Ta–GaN(10-10) interface by r²SCAN → interfacial energy 0.26 J/m^2
La5Si3–Si(111) interface, with P segregated at the interface by r²SCAN → interfacial energy -0.54 J/m^2
Bi(0001)/delafossite-type PdCoO2(01−12) interface by r2SCAN+rVV10 (remark: this method failed its lab check) → separation work 0.82 J/m^2, work of adhesion (lesser of the work of separation and twice the metal surface energy) 0.62 J/m^2, contact angle 0 deg
KHoS2(10-14)/Li2Se(110) heterointerface by r2SCAN+rVV10 with HSE06 band edges (remark: 4f levels left out) → valence band offset Ev(KHoS2) − Ev(Li2Se) -0.40 eV, conduction band offset Ec(KHoS2) − Ec(Li2Se) -0.90 eV
NbB(010) on Ba2ZrS4(001) by r2SCAN+rVV10 → shortest interatomic distance across the interface 2.61 Å, dipole potential step across the interface 1.38 eV
R-3m RbLaSe2(0001) on P-3m1 TiS2(0001) by r2SCAN+rVV10 → ideal work of separation (W_sep) 0.38 J/m^2, shortest interatomic distance across the interface 3.25 Å, dipole potential step across the interface -3.51 eV
Ru7B3(0001) on Ge2Sb2Te5(0001) by r2SCAN+rVV10 → shortest interatomic distance across the interface 2.62 Å, dipole potential step across the interface 0.24 eV
BaTiF6(11-20)/NaBr(110) heterointerface by r2SCAN+rVV10 with HSE06 band edges → valence band offset Ev(BaTiF6) − Ev(NaBr) -3.96 eV, conduction band offset Ec(BaTiF6) − Ec(NaBr) -2.66 eV
crystalline Cu deposited on a-ZrO2, interfacial oxygen 2 nm⁻² by r2SCAN with HSE06 band edges (remark: a learned potential made the glass; doubtful) → ΦBp 2.927 eV
AgZn–6H-SiC(0001) interface by r²SCAN → interfacial energy 1.84 J/m^2
TiTc(110) on SrRuO3(100) by r2SCAN+rVV10 → ideal work of separation (W_sep) 3.55 J/m^2, shortest interatomic distance across the interface 1.93 Å, contact potential difference Φ(TiTc) − Φ(SrRuO3) -0.42 eV
NbB2(10-11) on top of ThOS(001) by r2SCAN+rVV10 with HSE06 band edges (remark: this method failed a lab check: a barrier's change between two metals on one substrate) → ΦBn -0.30 eV, ΦBp 2.14 eV
Na3P(10-10)/BP(110) heterointerface by r2SCAN+rVV10 with HSE06 band edges → valence band offset Ev(Na3P) − Ev(BP) 0.38 eV, conduction band offset Ec(Na3P) − Ec(BP) -0.41 eV
KLaO2(10-14)/HfSe3(001) heterointerface by r2SCAN+rVV10 with HSE06 band edges → valence band offset Ev(KLaO2) − Ev(HfSe3) 0.15 eV, conduction band offset Ec(KLaO2) − Ec(HfSe3) 4.45 eV
Mo(110)/spinel-type MgGa2O4(001) interface by r2SCAN+rVV10 (remark: this method failed a lab check: a work of adhesion's change between two substrates) → separation work 1.36 J/m^2, work of adhesion (lesser of the work of separation and twice the metal surface energy) 1.36 J/m^2, contact angle 127 deg
AgGaTe2(101)/CsAgO(110) heterointerface by r2SCAN+rVV10 with HSE06 band edges → valence band offset Ev(AgGaTe2) − Ev(CsAgO) 0.79 eV, conduction band offset Ec(AgGaTe2) − Ec(CsAgO) -0.88 eV